Computed values

crystal  space group  system  functional  result
TiZr3B8  Fmmm  -  r2SCAN  magnetization M 0.0 μB/atom
Sn2PO4F  P21  spin-unpolarized  r2SCAN+rVV10  heat of formation -2.1 eV/atom